| Crystal | Case | Method | Remark | Reaction threshold energy from thermochemistry at 0 K [eV] |
|---|---|---|---|---|
| the gas-phase ion-pair formation e⁻ + disilazane → NSi2H6⁺ (rearranged) + H⁻ + e⁻ | - | ωB97M-V//ωB97X-D3(BJ) | not checked against measurements | 9.63 |
| dissociative attachment process e + GaI₂ → I⁻ + GaI in the gas phase | - | B2GP-PLYP-D3(BJ)//ωB97X-D3(BJ) | not checked against measurements | -1.81 |
| dissociative attachment process e + AlCl₃(NH₃) → Cl⁻ + AlCl₂(NH₃) in the gas phase | - | CCSD(T)//ωB97X-D3(BJ) | not checked against measurements | 1.84 |
| electron-impact fragmentation of Co(C₂H₄)₂ gas into the anion Co(C₂H₄)⁻ and the cation C₂H₄⁺ | - | r2SCAN-D4//ωB97X-D3(BJ) | not checked against measurements; a ground state's spin is unsure | 11.74 |
| the gas-phase dissociative ionization e⁻ + CFCl2I → CFClI + Cl⁺ + 2 e⁻ | - | CCSD(T)//ωB97X-D3(BJ) | - | 16.04 |
| gas-phase dissociative ionization e⁻ + ZnEtPh → ZnEt⁺ + Ph + 2 e⁻ | - | PBE0-D3(BJ)//ωB97X-D3(BJ) | not checked against measurements | 10.31 |
| gas-phase dissociative electron attachment e⁻ + ZrF4(SMe2) → ZrF4⁻ + Me2S | - | PBE0-D3(BJ)//ωB97X-D3(BJ) | not checked against measurements | 0.16 |
| e + ZrOCl → Cl + ZrO+ + 2e (dissociative ionization, gas phase) | - | B2GP-PLYP-D3(BJ)//ωB97X-D3(BJ) | not checked against measurements | 11.61 |
| gas-phase dissociative ionization e⁻ + SiH3(NsBu2) → SiH3⁺ + NsBu2 + 2 e⁻ | - | r2SCAN-D4//ωB97X-D3(BJ) | not checked against measurements | 11.66 |
| electron-induced heterolytic cleavage CH₂FCH₂F → CH₂FCH₂⁺ + F⁻ with isomerization of the cation in the gas phase | parent molecule: 1,2-difluoroethane | CCSD(T)//ωB97X-D3(BJ) | not checked against measurements | 9.15 |
| gas-phase dissociative electron attachment e⁻ + TeMeBr → TeMe⁻ + Br | - | B2GP-PLYP-D3(BJ)//ωB97X-D3(BJ) | not checked against measurements | 0.53 |
| gas-phase dissociative electron attachment e⁻ + Hf(NMe2)2(NEtMe) → Hf(NMe2)(NEtMe) + NMe2⁻ | - | ωB97M-V//ωB97X-D3(BJ) | not checked against measurements | 3.27 |
| gas-phase dissociative ionization e⁻ + MoEtCl → MoEt⁺ (rearranged) + Cl + 2 e⁻ | - | CCSD(T)//ωB97X-D3(BJ) | not checked against measurements | 11.08 |
| C⁺ + NH⁻ ion-pair channel of gas-phase HNC under electron impact | parent molecule: hydrogen isocyanide | ωB97M-V//ωB97X-D3(BJ) | not checked against measurements | 20.13 |
| the gas-phase dissociative electron attachment e⁻ + TaCl(OEt) → TaCl⁻ + OEt | - | r2SCAN-D4//ωB97X-D3(BJ) | not checked against measurements; a ground state's spin is unsure; a structure keeps a stray imaginary mode | 4.29 |
| the gas-phase dissociative ionization e⁻ + SiI(OMe)2 → SiI(OMe)⁺ + OCH3 + 2 e⁻ | - | PBE0-D3(BJ)//ωB97X-D3(BJ) | not checked against measurements | 11.45 |